First-principles data

## rhombohedral perovskite cesium germanium chloride
SevenNet-l3i5 (machine-learned potential) results
V/N: 34.7 Å^3/atom

## Au2BiScO4 (P-3m1, trigonal)
r²SCAN results
E_form: -1.54 eV/atom

## RhCo (Pm-3m, cubic)
PW91 results
remark: not the ground state
electronic density of states near the Fermi level (within about 0.2 eV): 1.622 states/eV per atom
average Fermi velocity: 3.054 10⁵ m/s
spin polarisation near the Fermi level: -40.94 %
largest local spin magnetic moment μ_spin: 1.949 μ_B

## MgZn2PSb (P4mm, tetragonal)
GGA-PBEsol results
electronic density of states near the Fermi level (within about 0.2 eV): 0.295 states/eV per atom